Computed values

Within GGA-PBEsol, CdZnSeTe (space group P3m1) ((0001) biaxial strain, ε = +1%) is found to have a unit-cell parameter a of 4.307 angstrom, a c-axis length of 7.083 angstrom, a density of 5.611 g/cc, a mean NN distance of 2.598 angstrom, a shortest Te nearest-neighbour distance of 2.629 angstrom and a distance from Te to its farthest first-shell neighbor of 2.752 angstrom. In the lab, Ta (Im-3m) shows a = 3.3 Å (bcc, 298 K) and a density of 16.69 g/cm³ (given as specific gravity). body-centered cubic Ta was studied in r²SCAN, where its unit-cell parameter a equals 3.311 angstrom, its density equals 16.56 g/cc and its mean NN distance equals 2.867 angstrom. Ti2Ni2AlSb (space group R3m) ((0001) biaxial strain, ε = +0.8%) was studied in GGA-PBEsol, where its unit-cell parameter a equals 4.099 angstrom, its c-axis length equals 19.94 angstrom, its density equals 6.212 g/cc, its mean NN distance equals 2.438 angstrom, its shortest Ti nearest-neighbour distance equals 2.351 angstrom and its distance from Ti to its farthest first-shell neighbor equals 2.951 angstrom. FeCuCdAl (space group P4mm) (at a pressure of 8 GPa) was studied in GGA-PBE, where its unit-cell parameter a equals 2.828 angstrom, its c-axis length equals 6.867 angstrom, its density equals 7.826 g/cc, its mean NN distance equals 2.573 angstrom and its average of the 12 shortest interatomic distances from the Cd site equals 2.788 angstrom. Within GGA-PBE, Mg2ZnO3 (space group P-3m1) (uniaxial strain ε = -1% along [0001]) is found to have a unit-cell parameter a of 3.034 angstrom, a c-axis length of 7.321 angstrom, a density of 4.608 g/cc, a mean NN distance of 2.124 angstrom, a shortest Zn nearest-neighbour distance of 2.162 angstrom and a distance from Zn to its farthest first-shell neighbor of 2.162 angstrom. In experiments on Pt (cubic, Fm-3m), the density is 21.45 g/cm³ (293 K). Within GGA-PBE, hexagonal close-packed Pt is found to have a unit-cell parameter a of 2.761 angstrom, a c-axis length of 4.764 angstrom, a density of 20.59 g/cc and a mean NN distance of 2.761 angstrom. In experiments on unstrained ZnS (15R, R3m), a = 3.83, c = 46.88 Å. In experiments on unstrained ZnS (phase not stated), the density is 4.079 g/cm³ (300 K). 15R-ZnS (space group R3m) (-1% uniaxial strain along [1-100]) was studied in GGA-PBE, where its unit-cell parameter a equals 3.824 angstrom, its c-axis length equals 47.30 angstrom, its density equals 4.025 g/cc, its mean NN distance equals 2.350 angstrom, its shortest S nearest-neighbour distance equals 2.350 angstrom and its distance from S to its farthest first-shell neighbor equals 2.361 angstrom. LiAgF4 (space group P2_1/c) (uniaxial strain ε = +1.5% along [100]) was studied in GGA-PBEsol, where its unit-cell parameter a equals 5.453 angstrom, its b equals 7.331 angstrom, its c-axis length equals 8.983 angstrom, its density equals 3.927 g/cc, its mean NN distance equals 1.913 angstrom and its shortest Ag nearest-neighbour distance equals 1.910 angstrom.